DFT results

Compound  Space group  Method  Transverse sound velocity vt of the polycrystalline aggregate [km s⁻¹]  Elastic Debye temperature θD [K]
AlSc₃Ba₆O₁₂  Amm2, orthorhombic  rigid-ion Morse (force field)  2.271  300.2
PdCu2Au2  C2/m  PET-OMAD-S (machine-learned potential)  1.622  225.0
TiAg₃CuTe₄  I222, orthorhombic  PET-OMat-S (machine-learned potential)  1.533  167.5
KLiZnTe2  C2/m  DFT (PBEsol)  1.540  167.3
Ni₂Co₃Rh  P3m1, trigonal  DFT (PBEsol)  3.339  497.8
Hg₂Cd₃ZnS₆  P1, triclinic  DFT (r2SCAN)  1.804  208.3
RuRh3Co2  P3m1  DFT (PBEsol)  3.313  473.7
InAlPt₃Pd₃  C2/m, monoclinic  DFT (r2SCAN)  2.099  283.0
Ti2NbMo5  I4/mmm  PET-OMAD-S (machine-learned potential)  2.281  307.9
InTl₃Te₂  Cm, monoclinic  PET-OMAD-S (machine-learned potential)  1.051  109.0
Ga₃AlAu₂Cu₂Zr₄  Cmm2, orthorhombic  DFT (PBEsol)  2.621  328.0
Cd₂Mg₂Cs₄SbAs₃  Fmm2, orthorhombic  DFT (r2SCAN)  1.696  174.4
Ni₂WTiHf₂Si₆  Cm, monoclinic  PET-OMat-S (machine-learned potential)  2.912  392.2
ScGa₄InN₆  Pmm2, orthorhombic  MACE-MPA-0 (machine-learned potential)  3.487  495.5
SnRbTe₂S  P-1, triclinic  DFT (PBEsol)  1.170  119.6
Zn₂Mg₂Cu₄Au  Imm2, orthorhombic  SevenNet-l3i5 (machine-learned potential)  1.696  233.9
GaIn₃Sr₂O₈  R-3m, rhombohedral  MACE-MPA-0 (machine-learned potential)  2.380  323.4
HgZn₃S₂Se₂  C2, monoclinic  MACE-MPA-0 (machine-learned potential)  2.089  243.2
CuPt₅PdCo₄Fe  Pm, monoclinic  MACE-MPA-0 (machine-learned potential)  2.516  350.4
Cu₂TlKCl₄  I222, orthorhombic  DFT (PBEsol)  1.215  137.3
GaHg₂AgSe₂S₂  Fmm2, orthorhombic  DFT (PBEsol)  1.585  182.4
CoCu7Pd  Imm2  MACE-MPA-0 (machine-learned potential)  2.416  348.9
Zn₂Cd₃Te₃Se₂  Cm, monoclinic  PET-MAD-S 1.6 (machine-learned potential)  1.753  188.8
ZnLiRbO₂  C2/m, monoclinic  DFT (PBEsol)  2.561  357.2